{"formula": "Lu2O2(O2)", "sg": "C2/m", "case": "interstitial H", "xc": "derived from HSE06, and from the study of a defect (r²SCAN, against HSE06's band edges)", "formation energy of H⁺ at hydrogen's donor level [eV]": 1.12}